At the DFT-LDA level, CuGaSi (#129) ((001) plane strained biaxially by -1.5%) (remark: doubtful) shows an energy relative to the unstrained cell of 2.063 meV/atom.
According to GW (G₀W₀@PBE), Hf2As2S (#164) has a calculated smallest direct gap of 1.168 eV.